DFT results

- tetragonal InRh2NiC in P4/mmm, no. 123: HISS computed energy gap 0.00 eV
- moganite (SiO2): HSE12s computed energy gap 8.05 eV [experiment: SiO2 (phase not stated): band gap = 9.0 eV (300 K)]